Si dangling-bond defect backed by Ge, O and Si, one each, near the interface of HfO2/SiO2 on Si0.75Ge0.25(001) strained to Si, 0.6 Å into the Si0.75Ge0.25 from interface 1, the upper (001) face of Si0.75Ge0.25 against SiO2, total charge 0, reaction: Si-H + H2S → Si-SH + H2 by RPBE + transition-state theory with a kT/h prefactor (remark: one path at one site in one model; an end point may not be fully relaxed; the products have a lower arrangement; not checked against measurements) => decadic logarithm of the ZPVE-corrected rate constant of the reverse reaction in s⁻¹ at 125 °C -14.6, decadic logarithm of the ZPVE-corrected rate constant of the reverse reaction in s⁻¹ at 400 °C -3.1
germanium dangling bond with three silicon neighbors near the interface between SiO2 and relaxed Si0.75Ge0.25(001), 0.5 Å into the Si0.75Ge0.25 from interface 2, total charge 0, reaction: Ge• + HF → Ge-F + H by r²SCAN + transition-state theory with a kT/h prefactor (remark: one path at one site in one model; the released atom ends up bonded, not free; the products have a lower arrangement; not checked against measurements) => decadic logarithm of the ZPVE-corrected rate constant of the reverse reaction in s⁻¹ at 125 °C -2.8, decadic logarithm of the ZPVE-corrected rate constant of the reverse reaction in s⁻¹ at 400 °C 3.8
Ge dangling bond with mixed back-bonding (two Si, one Ge) near SiO2-covered relaxed Si0.25Ge0.75(001), 0.9 Å into the Si0.25Ge0.75 from interface 1, total charge 0, reaction: Ge-H + H2O → Ge-OH + H2 by HISS + transition-state theory with a kT/h prefactor (remark: one path at one site in one model; the products have a lower arrangement; not checked against measurements) => decadic logarithm of the ZPVE-corrected rate constant of the reverse reaction in s⁻¹ at 125 °C -2.1, decadic logarithm of the ZPVE-corrected rate constant of the reverse reaction in s⁻¹ at 400 °C 4.3